Simulation summary

HF2⁻ attack on the Ge-Ge bond of Ge(OGeH3)(GeH3)2-GeH3 in aqueous solution (cluster model of native-oxide-covered germanium), 3 additional explicit water molecules, 1 M etchant, direct pathway without adduct formation by B3LYP-D4/C-PCM (remark: this method missed its lab check; ωB97M-V's barriers for Ge and SiGe are far above those from measured etch rates) => increase in Gibbs energy at 25 °C across the pair of points setting the barrier in ωB97M-V 128.6 kJ/mol